DFT results

HI on the fully Si–H terminated Si(111) surface, adsorbed as the whole molecule, 0.87 per square nanometre by r2SCAN+rVV10 → min. nonbonded d(H···H), adsorbate-surface 2.01 angstrom, largest I-H bond length change upon adsorption 0.007 angstrom